Computed values

PBEsol gives substitutional Te (TeGe) in germanium (Ge) (neutral) (remark: from a small supercell, whose images affect the defect strongly; the host's gap nearly or wholly closes in this functional; the force constants are rough) a Te–Ge bond-stretching force constant (4 nearest Ge neighbours) of 3.8 eV/Å².